{"formula": "cubic Dy2O3", "case": "Pb on Dy's site, on the 8a site with 6 O neighbours at a mean 2.28 Å", "xc": "r2SCAN", "N_unpaired (excluding 4f, q = +1)": 0.0, "N_unpaired (excluding 4f, q = -1)": 0.0, "N_unpaired (excluding 4f, q = -2)": 1}
{"formula": "hafnium orthosilicate (HfSiO4)", "sg": "I41/amd", "case": "substitutional erbium on the hafnium site (Er_Hf)", "xc": "r2SCAN", "N_unpaired (excluding 4f, q = 0)": 1, "N_unpaired (excluding 4f, q = -1)": 0.0}